DFT results

At the GGA-PBEsol level, Co3PdMn2 in No. 156 shows an average volume per atom of 11.2 Å3/atom. At the HSE06@PBE level, a two-dimensional structure of ordered Hg0.5Zn0.5Cl2 (uniaxially strained in-plane by +0.75%, normal to a shortest lattice vector) shows an electron affinity (EA) of 4.62 eV. According to GGA-PBE, TaAl in No. 123 has an average volume per atom of 16.8 Å3/atom. At the SevenNet-l3i5 (machine-learned potential) level, CuHgO2 in No. 156 (remark: doubtful: it relaxed to a cell whose proportions differ from the given one's by over 8%) shows a heat of formation of -0.25 eV per atom. According to GGA-PBE, ordered W0.5Mo0.5N in No. 12 has a minimum distance from W to its nearest neighbors of 2.157 angstrom and a longest W–neighbour distance in the first coordination sphere of 2.196 angstrom. According to LDA, Al5BP6 in No. 8 (fixed Ga5BP6 cell) has a calculated energy band gap of 1.07 eV. According to GGA-PBE, a sheet of TiSn2S6 (+1.5% biaxial strain in its plane) has an electron affinity (EA) of 5.91 eV. Experimentally, SiO2 (amorphous) has an electron mass of 0.5 m_e (film, tunnelling effective mass, thermally grown thin oxide, Fowler-Nordheim tunnelling). According to GGA-PBEsol, quartz (SiO2) in No. 154 (3 GPa) has an electron effective mass of 0.48 mₑ. When NiF2 (P42/mnm) is measured, the ordered moment is 2 μB (rutile, for Ni). At the PBE+U level, rutile NiF2 shows a highest spin moment of any atom of 1.840 μB. At the GGA-PBEsol level, a two-dimensional structure of ordered Sn0.5Ge0.5Se (biaxial strain ε_∥ = +2.4%) (remark: doubtful) shows an electron affinity (EA) of 3.72 eV. According to GGA-PBEsol, VCr3Si4 in No. 146 (ε_biax = +1.6% in the (0001) plane) has an average volume per atom of 12.3 Å3/atom. Experiment gives unstrained AlSb (F-43m) a smallest direct gap of 2.27 eV (300 K). According to PW91, AlSb (ε_biax = +2% in the (001) plane) has a calculated direct band gap of 1.122 eV. At the optB86b-vdW level, a two-dimensional structure of SrSnSe2Te (remark: doubtful) shows a work function Φ of 5.58 eV. In experiments on unstrained SrSnO3 (orthorhombic, Pnma), the density is 6.56 g/cm³ (powder, X-ray density). At the GGA-PBE level, SrSnO3 in No. 127 (ε_biax = -1.5% in the (001) plane) shows a unit-cell edge length a of 5.658 angstrom, a lattice constant c of 4.227 angstrom, a ρ of 6.242 g cm⁻³, an average nearest-neighbor distance of 2.178 angstrom, a minimum distance from Sr to its nearest neighbors of 2.609 angstrom and a longest Sr–neighbour distance in the first coordination sphere of 2.829 angstrom. At the HSE06@PBE level, BaMoS4 in No. 88 (-2% [001] uniaxial strain) shows a calculated energy band gap of 2.04 eV. According to MACE-MPA-0 (machine-learned potential), TiCrCo4 in F-43m has a heat of formation of -0.05 eV per atom. According to GGA-PBEsol, HfVO4 in No. 4 (ferromagnetic configuration) has an average volume per atom of 10.1 Å3/atom. At the PET-OMAD-S+D3(BJ) (machine-learned potential) level, Janus SnSSe in No. 156 (ε_biax = +1% in the (0001) plane) shows an energy relative to the unstrained structure of 1.461 meV per atom and an average of the two in-plane principal stresses (tension taken as positive) of 1.059 GPa. According to PET-OMat-S (machine-learned potential), ReTe2 in No. 164 (remark: doubtful: it includes the strain energy of another functional's geometry) has a heat of formation of 0.28 eV per atom. At the GGA-PBEsol level, TaNbAl6 in Cmmm (-1.5% biaxial strain in the (010) plane) (remark: without LO-TO splitting) shows a highest phonon wavenumber at q = 0 (without LO–TO splitting) of 421 1/cm. At the GGA-PBEsol level, GaBSb2 in P3m1 (remark: without LO-TO splitting) shows a highest phonon wavenumber at q = 0 (without LO–TO splitting) of 543 1/cm. According to GGA-PBEsol, ScAgOSe in No. 109 has a ρ of 6.057 g cm⁻³, an average nearest-neighbor distance of 2.219 angstrom, a unit-cell edge length a of 5.141 angstrom, a lattice constant c of 10.28 angstrom and an average distance from the Sc site to its first coordination shell of 1.904 angstrom. According to SevenNet-l3i5 (machine-learned potential), Hf2Au in No. 139 (fixed Hf2Cu cell) (remark: without LO-TO splitting) has a highest phonon wavenumber at q = 0 (without LO–TO splitting) of 185 1/cm. As measured, AsI3 (R-3) has a static permittivity of 5.4 (D0_5, trigonal, at 375 MHz). At the PBE+D3(BJ) level, AsI3 in No. 148 shows a static dielectric constant κ of 19.1.